hybrid DFT (HSE06) gives a substitutional chlorine impurity at the carbon site (Cl<sub>C</sub>) in 4H-carborundum [P6<sub>3</sub>mc, no. 186] (4H polytype, charge 0, spin 1/2, on the hexagonal site of C, about Cs symmetry, nucleus: C with 4 Si at 1.88 to 1.89 Å, 4.38 Å from the atom with the most spin) an isotropic ¹³C hyperfine coupling a of 22.0 MHz, an axial ¹³C hyperfine coupling b (A∥ = a + 2b) of 1.57 MHz, a net spin on the atom (in its Voronoi cell) of 0.017 electrons, a net s spin on the atom (in its PAW sphere) of 0.003 electrons and a net p spin on the atom (in its PAW sphere) of 0.008 electrons. DD-PBE0 on HSE06 geometries gives a boron substitutional neighboring a vacancy (B<sub>C</sub>–V<sub>C</sub>) in diamond (carbon) (charge -1, spin 1, about C3v symmetry, nucleus: C with 4 C at 1.51 to 1.56 Å, 1.51 Å from the atom with the most spin, mean of 3 alike) an isotropic ¹³C hyperfine coupling a of -8.54 MHz, an axial ¹³C hyperfine coupling b (A∥ = a + 2b) of 0.68 MHz and a net spin on the atom (in its Voronoi cell) of -0.004 electrons. DD-PBE0 on HSE06 geometries gives a substitutional carbon impurity at the silicon site neighboring interstitial oxygen (C<sub>Si</sub>–O<sub>i</sub>) in β-trisilicon tetranitride [P6<sub>3</sub>/m, no. 176] (charge -1, spin 1/2, about C1 symmetry, nucleus: C with 1 O at 1.22 Å and 2 N at 1.42 to 1.43 Å, part of the defect, 3.2 Å from the atom with the most spin) (remark: this charge is never the stable one) an isotropic ¹³C hyperfine coupling a of -0.19 MHz, an axial ¹³C hyperfine coupling b (A∥ = a + 2b) of 0.44 MHz and a net spin on the atom (in its Voronoi cell) of 0.000 electrons. PBEsol on HSE06 geometries gives a substitutional carbon impurity at the oxygen site (C<sub>O</sub>) in quartz (silicon dioxide) [P3<sub>2</sub>21, no. 154] (charge 0, spin 1, about C1 symmetry, nucleus: C with 2 Si at 1.79 Å, part of the defect and with the most spin) an isotropic ¹³C hyperfine coupling a of 90.2 MHz, an axial ¹³C hyperfine coupling b (A∥ = a + 2b) of -35.2 MHz and a net spin on the atom (in its Voronoi cell) of 1.637 electrons. DD-PBE0 on HSE06 geometries gives a carbon substitutional neighboring interstitial nitrogen (C<sub>Si</sub>–N<sub>i</sub>) in elemental silicon (charge 0, spin 1/2, about C1 symmetry, nucleus: C with 4 Si at 1.91 to 2.01 Å, part of the defect, 1.91 Å from the atom with the most spin) an isotropic ¹³C hyperfine coupling a of 29.8 MHz, an axial ¹³C hyperfine coupling b (A∥ = a + 2b) of 2.35 MHz and a net spin on the atom (in its Voronoi cell) of 0.032 electrons. PBEsol on HSE06 geometries predicts that a substitutional carbon impurity at the aluminum site (C<sub>Al</sub>) in aluminium nitride (charge +2, spin 1/2, about Cs symmetry, nucleus: C with 3 N at 1.41 Å, part of the defect, 2.76 Å from the atom with the most spin) has an isotropic ¹³C hyperfine coupling a of 2.54 MHz, an axial ¹³C hyperfine coupling b (A∥ = a + 2b) of 0.66 MHz and a net spin on the atom (in its Voronoi cell) of 0.006 electrons. PBEsol on HSE06 geometries predicts that a substitutional carbon impurity at the aluminum site (C<sub>Al</sub>) in corundum (aluminium oxide) (charge 0, spin 1/2, about C3 symmetry, nucleus: C with 3 O at 1.40 Å, part of the defect and with the most spin) has an isotropic ¹³C hyperfine coupling a of 492 MHz, an axial ¹³C hyperfine coupling b (A∥ = a + 2b) of 75.7 MHz and a net spin on the atom (in its Voronoi cell) of 0.666 electrons. hybrid DFT (HSE06) gives C on O's site in HfO2 [Pca21] (charge +1, spin 1/2, on the O site with 4 Hf at a mean 2.18 Å, about C1 symmetry, nucleus: C with 1 O at 1.44 Å and 4 Hf at 2.22 to 2.51 Å, part of the defect and with the most spin) (remark: the electron may be partly the host's own) an isotropic ¹³C hyperfine coupling a of 55.1 MHz, an axial ¹³C hyperfine coupling b (A∥ = a + 2b) of 63.2 MHz, a net spin on the atom (in its Voronoi cell) of 0.647 electrons, a net s spin on the atom (in its PAW sphere) of 0.019 electrons and a net p spin on the atom (in its PAW sphere) of 0.339 electrons.